[r²SCAN+U+rVV10] Ag₂MgO₄ (I4₁/amd, tetragonal): computed band gap = 0.9 eV
[r²SCAN+rVV10] YHf₂In₄ (I4/mmm, tetragonal): density = 9.40 g/cc, decomposition energy ΔEd (compound minus competing phases) = 149 meV atom⁻¹, cohesive energy (E_coh) = 4.31 eV per atom, electronic DOS g(EF) = 0.52 per eV per atom
[r²SCAN+rVV10] CaPtGa4 (Cmcm), (100) surface: surface energy per unit area = 1.2 J m⁻²
[r²SCAN+rVV10] Y3N2 (R-3m): G = 49 GPa, Young's modulus E = 127 GPa